DFT results

With rSCAN, we obtain for CsAlSi (P-6m2, No. 187) a formation energy of -0.06 eV per atom.

Calculations on Ag4LaY (F-43m, No. 216) with HSEsol (remark: without LO-TO splitting) yield a highest zone-center phonon of 188 cm⁻¹.

Calculations on CdGa4P4Se (R3m, No. 160) (shear strain of +3.6% between the [1-100] and [11-20] directions) with HISS+SOC yield a calculated band gap of 2.25 eV.

Calculations on tetragonal strontium hafnium oxide (biaxially strained by -0.75% in the (110) plane) with PET-OMat-S (machine-learned potential) yield a volume of 13.7 Å³ per atom.

Calculations on IrAsTe (Pmn21) with mBEEF yield a volume of 20.0 Å³ per atom.

With PET-MAD-S 1.6 (machine-learned potential), we obtain for Pd4Si (Cmmm) (remark: without LO-TO splitting) a highest zone-center phonon of 350 cm⁻¹.

With DFT (PBEsol), we obtain for Ta3MoN2 (P3m1, No. 156) (remark: without LO-TO splitting) a highest zone-center phonon of 565 cm⁻¹.

With DFT (PBEsol), we obtain for Sc2BiSbO8 (Immm, No. 71) a transverse speed of sound in a polycrystal of 3.630 km/s and an elastic Debye temperature of 522.0 K.

With DFT (PBEsol), we obtain for MnPd2In (Fm-3m, No. 225) (biaxially strained by -0.75% in the (001) plane) a volume of 15.7 Å³ per atom.

With DFT (PBEsol), we obtain for FeCu2Zn4 (I4/mmm, No. 139) a volume of 13.5 Å³ per atom.

Calculations on ZrRhPtPd (Pmmm) with r²SCAN+SOC yield a formation energy of -0.91 eV per atom.

With r2SCAN meta-GGA, we obtain for Zn2CdHgS3Se (Amm2) (+0.75% biaxial strain in the (100) plane) a volume of 23.4 Å³ per atom.

Calculations on LuAl (Pm-3m) with r2SCAN meta-GGA yield a volume of 21.4 Å³ per atom.

Calculations on AlSnCu (Ima2) with PET-OMat-S (machine-learned potential) yield a transverse speed of sound in a polycrystal of 1.942 km/s and an elastic Debye temperature of 247.0 K.

Calculations on Co2CuSn (P4/mmm) with r2SCAN meta-GGA (remark: doubtful: it relaxed to a cell whose proportions differ from the given one's by over 8%) yield a magnetic moment of 0.78 μB per atom.

With DFT (PBEsol), we obtain for RbMg4Sb3 (R-3m, No. 166) a bulk modulus of 30 GPa.